Compound & Space group & Case & Theory & Remark & Result \\
\hline
CuScP2Se6 monolayer isostructural with monolayer CuInP2S6 & - & nonpolar reference, fully relaxed & DFT (r2SCAN) & not checked against measurements & energy relative to the polar form 97.07 meV per 10-atom cell \\
polar orthorhombic (Pca21) Hf0.5Zr0.5O2 with Ba on 6.25% of the cation sites and compensating vacancies on 3.12% of the O sites & - & (111) film at -2% biaxial strain, one quasi-random Hf15Zr15Ba2O62 cell & HSE06 on r²SCAN+rVV10 geometries & not checked against measurements & computed band gap (counting any defect levels) 5.37 eV \\
cubic Rh (rhodium) & Fm-3m & dissolved Bi & PBEsol on r²SCAN geometries & the same calculation in r2SCAN missed its lab check on differences between solutes & equilibrium activation energy of diffusion by vacancies, from its most stable site 3.57 eV \\
rock-salt magnesium oxide & - & rhodium incorporated on the magnesium sublattice (RhMg), total magnetic moment 1 μB for q = +2 and 0 μB for q = +1 & HISS & such values missed their lab check & vertical emission energy if radiative (electron capture at charge +2) 5.64 eV; vertical photoionization energy (hole release from charge +2) 2.18 eV \\
a-GaZnO (Ga:Zn = 1:1) & - & Zn atom (bonded to 4 O; 3.06 Å from the defect) at interstitial H (charge +1; as a hydroxyl; nearest metals Ga at 2.4 Å, Zn at 2.5 Å, Ga at 2.6 Å, Zn at 3.1 Å and Zn at 3.1 Å) & DFT (r2SCAN) & not checked against measurements; a learned potential made the glass; includes a lasting rearrangement of the glass; without the cell's charged background, about 0.2 eV higher per unit of positive charge; with the core hole its sign may differ & initial-state Zn 1s binding-energy shift (relative to its element's mean in the defect-free film) 0.67 eV; initial-state Zn 1s binding-energy shift (relative to the same atom without the defect) 0.24 eV \\
Cl-modified TiN(100) (5.6 Cl nm⁻² added to the bare surface) & - & recoil ejection of TiCl from the surface, 0.71 nm² cell, 0 K, initial velocity along the outward normal given to the whole TiCl unit, which is anchored by 5 Ti-N bonds and whose Ti sits 2.25 Å below the top atom & r²SCAN+rVV10 on r²SCAN geometries & not checked against measurements & frozen-atom removal energy (to take neutral TiCl far away with every atom frozen) 8.49 eV \\
W & Im-3m & ordered alloy with Be on 1 of 16 W sites, neutral W15Be cell of symmetry Pm-3m, in tension along [100], other stresses relaxed & RPBE & - & true tensile stress (at 15% tensile strain) 22.2 GPa \\
SiBr3N(CH3)2/ZrSi2(021) (c < a < b setting, Si-terminated) & - & - & rev-vdW-DF2 & - & C-N bond length within the adsorbate 1.47 Å; N-Si bond length within the adsorbate 1.72 Å; longest Si-Br bond length within the adsorbate 2.23 Å \\
zircon-type ZrSiO4 & - & phosphorus incorporated on the silicon sublattice (PSi), spin-1/2 center with charge -2 and roughly C1 symmetry & r²SCAN on HSE06 geometries & this charge is never the stable one & net spin on all the O atoms 0.36 electrons; net spin on all the P atoms 0.48 electrons; net spin on all the Si atoms 0.04 electrons; net spin on all the Zr atoms 0.12 electrons \\
hydrogen transfer from adsorbed Ta(NH2)I5 to the N-terminated ε-TaN(10-11) surface to form adsorbed Ta(NH)I5 & - & - & rev-vdW-DF2 & this method puts whole depositions too far uphill; a pose with a barely broken bond is lower & reaction energy (each species adsorbed separately) -0.78 eV \\
hydroxylated bixbyite In2O3(111), with 3.4 bridging OH per nm² & - & N atom (in C8H24N4Ta; bonded to 2 C and Ta, and to In of the surface) of the adsorbed product of the step O-H* + Ta(NMe2)5 → O-Ta(NMe2)4* + HNMe2, coverage 0.56 per nm² & HSE06 ΔSCF on r²SCAN+rVV10 geometries & its lab check passed, but had no case like this; the product may have lower forms & core-level N 1s binding energy (from the vacuum level of the adsorbate-free surface, calibrated to one measured line) 402.35 eV \\
a-InGaO (In:Ga = 3:1) & - & O atom (bonded to 1 In and 2 Ga; 2.64 Å from the defect) at interstitial H (charge -1; as H on metal; nearest metals In at 1.8 Å, Ga at 2.1 Å, In at 2.7 Å, In at 2.9 Å and In at 3.3 Å) & HSE06 on r²SCAN geometries & such values missed their lab check; a learned potential made the glass; usually not the lowest form at this charge & quadrupole coupling C_Q of ¹⁷O 6.15 MHz \\
reaction Ru(Me-amd)2(CO)2* → Ru(Me-amd)(CO)2* + Me-amd* on Ru(0001) precovered with 15.7 Zn per nm² & - & 1.59 nm² cell, Me-amd: N,N'-dimethylacetamidinate & r²SCAN+rVV10//rev-vdW-DF2 & the same calculation in rev-vdW-DF2 missed its lab check on clean surfaces' barriers; the clean surface was searched harder than the layer; DFT didn't follow the whole path; it binds differently on the clean surface & energy of the transition state less that on the clean surface, both relative to the gas 4.69 eV \\
H-terminated Si(100)-(2×1) (one H per dimer atom) & - & band of the Si-H stretch of SiH bonded to three Si (4 modes per cell) at the reacting site after the step Si-H* + Ru(EtCp)(dmpd) → Si-Ru(EtCp)* + Hdmpd (dmpd = 2,4-dimethylpentadienyl), simulation cell of 1.2 nm² & r²SCAN+rVV10 & the product may have lower forms & mean length of the stretching bonds 1.496 Å; Cartesian force constant between the bond's two atoms (along the bond) 15.7 eV/Å² \\
F-43m InSb host with beryllium incorporated at 1.56% of the indium lattice positions (2.3×10²⁰ cm⁻³) & - & regular array of uncharged dopant atoms, r2SCAN+rVV10-optimized cell of the undoped host, spin-orbit effects omitted & DFT (r2SCAN) & the same calculation in HSE06 missed its lab check & rise of the absorption edge 0.268 eV; optical effective mass of the holes 0.370 m_e; unscreened plasma energy 0.917 eV \\
rutile germanium dioxide & P42/mnm & cadmium incorporated on the germanium sublattice (CdGe), total magnetic moment 2 μB for q = 0 and 1 μB for q = -1 & DD-r²SCAN & such barriers missed their lab check, and real ones can be far lower & classical capture barrier from the configuration-coordinate curves (hole capture at charge -1) 0.09 eV; Marcus capture barrier (hole capture at charge -1) 0.08 eV \\
Mo(NH3)(PF3)4_ads → Mo(NH3)(PF3)3_ads + PF3_ads on Mo2N(001) (β phase, Mo/N surface termination) & - & - & harmonic transition-state theory on RPBE//rev-vdW-DF2 & only an estimate, as no saddle converged & log10 of the forward rate constant in s⁻¹ (200 °C) 5.5; log10 of the forward rate constant in s⁻¹ (300 °C) 6.7; log10 of the forward rate constant in s⁻¹ (400 °C) 7.5; log10 of the backward rate constant in s⁻¹ (300 °C, per site at unit coverages) -3.7 \\
trigonal SnS2 (tin disulfide) & P-3m1 & 1T, tension along [2-1-10], other stresses relaxed & rev-vdW-DF2 & the same calculation in r2SCAN+rVV10 missed its lab check; in r2SCAN+rVV10 an instability sets in before the peak & ideal tensile strength (first peak of the true stress) 10.7 GPa \\
gaseous Ir(iPr-amd)(CO) & - & name: carbonyl(N,N'-diisopropylacetamidinato)iridium & G0W0@ωB97X-D3(BJ)//ωB97X-D3(BJ) & not checked against measurements & binding energy of occupied level 25 (counted from the highest, with levels of like energy grouped) 22.4 eV; binding energy of occupied level 26 (counted from the highest, with levels of like energy grouped) 23.7 eV; binding energy of occupied level 27 (counted from the highest, with levels of like energy grouped) 23.8 eV; binding energy of occupied level 28 (counted from the highest, with levels of like energy grouped) 25.2 eV; binding energy of occupied level 29 (counted from the highest, with levels of like energy grouped) 27.1 eV; binding energy of occupied level 30 (counted from the highest, with levels of like energy grouped) 29.5 eV \\
monoclinic HfO2 with a fluorinated (001) face carrying bridging fluorine at an areal density of 7.6 nm⁻² & - & O atom (bonded to H and O, and to Hf of the surface; donating an H bond to F, donating an H bond to O; one of 2 alike) of intact adsorbed H2O2, adsorbed at an areal density of 0.95/nm² & r²SCAN+rVV10 & one of several forms of this termination; the surface is metastable, as it has a lower form & bond length O-H 0.98 Å; bond length O-O 1.45 Å; bond length O-Hf (to the surface) 2.65 Å; hydrogen-bond length from H to its acceptor (donated to O) 2.23 Å; hydrogen-bond length from H to its acceptor (donated to F) 2.05 Å; height above the adsorbate-free surface's top heavy atom 0.8 Å \\
cubic BAs (boron arsenide) & F-43m & (111) slab, 19.3 Å asymmetric slab, cleavage between layers 2.07 Å apart, B outermost on one side, As outermost on the other, reconstruction in a 3.38 Å by 5.86 Å cell & DFT (r2SCAN) & may depend on the slab's thickness; on a k-mesh that may miss the band edges & computed band gap of the slab (with its surface states) 0.00 eV \\
cluster of 5 nickel atoms on an octahedrally coordinated (1T) PtSe2 monolayer & - & most favorable adsorption geometry found, cluster unreacted with the surface & r²SCAN+rVV10 & this method missed its lab check; rests on an intact structure that is metastable against reacting with the surface; the flat form isn't level & binding energy per atom against isolated adatoms (positive if bound) 0.35 eV; energy to detach one atom as an isolated adatom 0.46 eV; energy per atom relative to the bulk metal 1.79 eV; binding energy per atom against free atoms (positive if bound) 3.06 eV; energy to split into adsorbed clusters of 3 and 2 atoms 1.10 eV \\
C at the coincidence interface of Ru(0001) with O-terminated α-quartz SiO2(0001) & - & one solute atom per 0.82 nm², matched at 13:4 surface cells, rotated by 13.9°, SiO2 strained by -0.9% and -0.9% & RPBE & not checked against measurements; an idealized interface, with no sites tried inside the SiO2 & segregation energy from an interstitial site in bulk Ru (negative if bound) (most stable site) -1.28 eV \\
gas-phase ligand-exchange reaction WBr5 + GeH4 → WHBr4 + GeH3Br & - & - & transition-state theory with Eckart tunneling on PW6B95-D3(BJ)//ωB97X-D3(BJ) & not checked against measurements; strong spin-orbit coupling is left out & log10 of the rate constant in cm³ molecule⁻¹ s⁻¹ (100 °C, high-pressure limit) -22.2; log10 of the rate constant in cm³ molecule⁻¹ s⁻¹ (200 °C, high-pressure limit) -20.5; log10 of the rate constant in cm³ molecule⁻¹ s⁻¹ (300 °C, high-pressure limit) -19.3; log10 of the rate constant in cm³ molecule⁻¹ s⁻¹ (400 °C, high-pressure limit) -18.4 \\
gaseous Mo(CO)4(py) & - & name: tetracarbonyl(pyridine)molybdenum & binary-encounter-Bethe (BEB) theory on Hartree-Fock orbitals with an ωB97M-V threshold & not checked against measurements & total electron-impact ionization cross section at 50 eV 25.1 Å²; total electron-impact ionization cross section at 70 eV 27.3 Å²; total electron-impact ionization cross section at 100 eV 27.3 Å²; total electron-impact ionization cross section at 200 eV 22.6 Å²; total electron-impact ionization cross section at 500 eV 13.7 Å²; total electron-impact ionization cross section at 1000 eV 8.44 Å² \\
a-GaZnO (Ga:Zn = 2:1) & - & H atom (neighbours Ga at 1.63 Å (which has 4 O), Zn at 1.74 Å (3 O); nearest O at 2.62 and 2.67 Å) at an O vacancy holding one H (charge 0; as H on metal; the missing O was bonded to 2 Ga and 1 Zn; nearest metals Ga at 1.6 Å, Zn at 1.8 Å, Ga at 3.0 Å, Zn at 3.3 Å and Ga at 3.4 Å) & LAK on r²SCAN geometries & a learned potential made the glass; this form is never the stable one in HSE06 & net s spin on the atom (in its PAW sphere) 0.000 electrons \\
interstitial H in amorphous In-Zn oxide (In:Zn = 2:1) & - & mean over sites & r²SCAN + transition-state theory & a learned potential made the glass; not checked against measurements; leaves out hops that are too fast for the theory, which lowers the mean & log10 of the lowest-barrier hop's rate per second (charge +1, the proton moves to another O, at 400 °C) 8.3 \\
a-SiO2 with a surface fluorine concentration of 4.1 at./nm² & - & etch step (*O)SiF3 + CH3F(g) → *OCH3 + SiF4(g) (CH3F breaking the last Si-O back bond; once the site has reacted with 2 HF), Si site, reactant r(Si-F) = 1.56, 1.57, 1.57 Å and r(Si-O) = 1.60 Å, rupture of the 1.60 Å bond, A_cell = 1.45 nm² & HSE06-D3(BJ)//r²SCAN+rVV10 & not checked against measurements; one patch of a glass that a learned potential made; one site of one small amorphous model; the surface is metastable, as it has a lower form & adsorption energy before reaction (negative if bound) -0.34 eV; reaction energy (from the separated reactants to the separated products) -0.01 eV; reaction energy (from the separated reactants to the adsorbed products, before desorption) 0.00 eV; desorption energy of the gaseous product -0.01 eV \\
gas-phase dissociative electron attachment e⁻ + SeH(NHtBu) → SeH + NHtBu⁻ & - & - & r²SCAN-D4//ωB97X-D3(BJ) & not checked against measurements & thermochemical threshold energy at 0 K 1.43 eV \\
CH3CH(CH3)NCH adsorbed on Ni/Si-terminated NiSi(010) (axes b < a < c) & - & - & rev-vdW-DF2 & this method missed its lab check & formation energy (against CH4(g), NH3(g) and H2(g)) 2.33 eV \\
mono-F-terminated Ge(110), one F per top-layer Ge & - & etch step (*Ge)GeF3 + H(g) → *Ge• + GeHF3(g) (H• breaking the last Ge-Ge back bond; once the site has reacted with 2 F2), cell area 1.36 nm² & r²SCAN+rVV10 & this method missed its lab check on barriers; a barrierless path may exist; other bonds change too; semilocal DFT tends to lower or remove radicals' barriers & reverse barrier (from the adsorbed products) 2.64 eV; overall barrier (largest rise from any state to a later one, desorption included) 0.71 eV \\
gaseous Hf(NMe2)3(OAc) & - & name: (acetato)tris(dimethylamido)hafnium & binary-encounter-Bethe (BEB) theory on Hartree-Fock orbitals with an ωB97M-V threshold & not checked against measurements & total electron-impact ionization cross section at 8 eV 0.0789 Å²; total electron-impact ionization cross section at 10 eV 0.727 Å²; total electron-impact ionization cross section at 12 eV 1.70 Å²; total electron-impact ionization cross section at 15 eV 4.17 Å²; total electron-impact ionization cross section at 20 eV 10.9 Å²; total electron-impact ionization cross section at 30 eV 21.6 Å² \\